- GeSSe (No. 25): optB88-vdW (remark: doubtful: it relaxed to a cell whose proportions differ from the given one's by over 8%) DOS near E<sub>F</sub> (about ±0.2 eV) 0.150 states/eV per atom, arithmetic mean of the Voigt and Reuss shear moduli 10.49 GPa, Hill Young's modulus E<sub>H</sub> 27.82 GPa, isotropic Poisson ratio (VRH) 0.326
- hexagonal ScRuSi (10-10), 5.9 Å thick: GGA-PBEsol DOS near E<sub>F</sub> (about ±0.2 eV) 0.857 states/eV per atom
- LaCu<sub>2</sub>, (110)-oriented film, approximately 13 Å thick, with Ge on the outermost Cu sites: BEEF-vdW DOS near E<sub>F</sub> (about ±0.2 eV) 0.723 states/eV per atom
- Co<sub>3</sub>Si, (100)-oriented film, approximately 8 Å thick, with Fe on the outermost Co sites: HSE12s DOS near E<sub>F</sub> (about ±0.2 eV) 0.189 states/eV per atom, spin polarization P close to the Fermi level 6.15 %
- Zr<sub>2</sub>Al<sub>3</sub> (No. 83): r2SCAN meta-GGA DOS near E<sub>F</sub> (about ±0.2 eV) 0.483 states/eV per atom
- Hf<sub>2</sub>RuZn (110) (No. 123), 9.1 Å thick: r2SCAN meta-GGA (remark: doubtful) DOS near E<sub>F</sub> (about ±0.2 eV) 0.557 states/eV per atom
- Ag<sub>4</sub>Al<sub>3</sub> (No. 139): GGA-PBEsol (remark: doubtful) DOS near E<sub>F</sub> (about ±0.2 eV) 0.274 states/eV per atom
- CaY3, (0001) film, about 11 Å thick ({0001} on the underlying hexagonal axes), with Mg for the outermost Ca: GGA-PBEsol DOS near E<sub>F</sub> (about ±0.2 eV) 2.419 states/eV per atom